Computed values

At the PBE+D3(BJ) level, TiPb2S6 (P-3m1) (+1.5% biaxial strain in the (0001) plane, other dimensions held) shows a mean distance to the nearest neighbour of 2.616 Å, a shortest distance from Pb to its first shell of neighbours of 2.673 Å and a longest distance from Pb to its first shell of neighbours of 2.677 Å.